CuAl2 (I4/mcm), randomly placed Ga atoms on Al sites, 24.8 per 100 lattice sites, or 37% of the Al sites / DFT-PBEsol / DOS at E_F: 0.31 states/(eV atom)
Al2Sc (Fd-3m), freestanding (100) thin film (t = 0.69 nm), 7-atomic-layer slab with two Al-terminated surfaces / DFT-r2SCAN (remark: the relaxation wasn't fully converged; magnetic here, unlike the bulk, perhaps spuriously; functionals differ widely on its moments) / DOS at E_F: 0.615 states/(eV atom)
Ni3Al (Pm-3m), site-exchange disorder, LRO parameter η = 0.49 (η = 1 perfectly ordered, η = 0 random), spins initialized parallel / DFT-PBEsol (remark: any ferromagnetism of this host is weak, and may not be real) / DOS at E_F: 1.0 states/(eV atom) / energy per atom relative to the perfect crystal: 0.093 eV per atom
NiAl (Pm-3m), Mo randomly substituted for Ni, Ni-site fraction 24%, overall site fraction 11.8/100 / DFT-PBEsol / DOS at E_F: 0.48 states/(eV atom)
TaSi2 (P6222), isolated [10-10] nanowire with a diameter of 0.45 nm, made, Ta3Si6 per period, 9 atoms in total / PBEsol on rescaled r²SCAN geometries (remark: partly reconstructed from the ideal cut) / DOS at E_F: 0.638 states/(eV atom)
PdSi (Pnma), isolated [100] nanowire with a diameter of 0.64 nm, made, Pd6Si6 per period, 12 atoms in total / PBEsol on rescaled r²SCAN geometries / smearing-broadened DOS(E_F) for an in-gap Fermi level: 0.579 states/(eV atom)
W (Im-3m), Cl randomly substituted for W, 6.0 for every 100 atomic sites of the perfect crystal / LDA on PBEsol geometries (remark: many defects may have changed form on relaxing) / DOS at E_F: 0.47 states/(eV atom)
Ag (Fm-3m), freestanding (111) thin film (t = 0.71 nm), 3 layers of atoms, upper face decorated with ordered fluorine adatoms at an areal density of 6.9 nm⁻² / PBEsol on rescaled r²SCAN geometries / Fermi-level DOS normalized per conductor atom: 0.261 states/(eV atom)
Ir (Fm-3m), Rh randomly substituted for Ir, 25.0 for every 100 atomic sites of the perfect crystal / LDA on PBEsol geometries / DOS at E_F: 0.92 states/(eV atom)
ScAl (Pm-3m), free-standing 0.48 nm thick (110) film, 2 atomic layers / RPBE on rescaled r²SCAN geometries / DOS at E_F: 0.882 states/(eV atom)
Ru (P63/mmc), Re randomly substituted for Ru, 6.2 for every 100 atomic sites of the perfect crystal / r²SCAN on PBEsol geometries / DOS at E_F: 0.78 states/(eV atom)
Al3Zr (I4/mmm), isolated [110] nanowire with a diameter of 0.48 nm, made, Strukturbericht D0₂₃, 6 atoms per translational repeat, stoichiometry Al4Zr2 / PBEsol on rescaled r²SCAN geometries / DOS at E_F: 0.716 states/(eV atom)